Computed values

## 2H delafossite copper gallium oxide
HSE06 hybrid DFT results
remark: doubtful: it includes the strain energy of another functional's geometry
heat of formation: -1.43 eV per atom